First-principles data

Compound	Symmetry	System	Theory	Result
YSc2In2N5	R-3m	neutral In-on-Sc antisite, 30-atom cell, from the pure elements	PET-OMat-S+D3(BJ) (machine-learned potential)	defect formation enthalpy ΔHf 4.53 eV
Pb2SeS	P4/mmm	(110) surface, 12.2 Å film	MACE-MPA-0 (machine-learned potential)	surface energy σ 0.13 J/m2
HfTiGe2Si2(100)	C2	4.3 Å thick film	PBEsol	mean nearest-neighbour distance 2.503 Å; vertical distance between the film's topmost and bottommost nuclei 2.628 Å; shortest interatomic distance 2.435 Å
CaNi2O4	I4_1/a	-	PBE	average electron effective mass 1.44 m_e
GaAlAs2(11-20)	P3m1	4.0 Å thick film	r2SCAN	computed Eg 2.22 eV
Pb5SnSe6(010)	C2/m	19.3 Å thick film	PBEsol	mean nearest-neighbour distance 2.925 Å; vertical distance between the film's topmost and bottommost nuclei 17.01 Å; shortest interatomic distance 2.792 Å
Hg2ZnTe3(010)	Imm2	13.8 Å thick film	PBE	EA 4.47 eV
VS (vanadium monosulfide)	Pnma	(100) surface, 8.8 Å thick film	PBEsol	electronic density of states near the Fermi level (within about 0.2 eV) 0.823 states/eV per atom
Y2O2Se (yttrium oxyselenide)	P-3m1	-	HSEsol	computed width of the largest electronic gap close to EF 3.087 eV; computed occupied-unoccupied gap 3.087 eV
Ru3Cu	P-6m2	-	PBE	elastic constant C13 135.4 GPa; elastic constant C33 419.7 GPa; elastic constant C44 85.30 GPa; VRH Poisson's ratio 0.285; longitudinal wave velocity of the polycrystalline aggregate 6.063 km/s; transverse sound velocity vt of the polycrystalline aggregate 3.323 km/s
TaNb2	Fmmm	(001) surface, 7.0 Å film	LDA (VWN)	electronic density of states near the Fermi level (within about 0.2 eV) 1.224 states/eV per atom
A15 Ti3Au	-	Ag substitutional on Au, substitution level 1/8	LDA	electronic density of states near the Fermi level (within about 0.4 eV) 1.169 states/eV per atom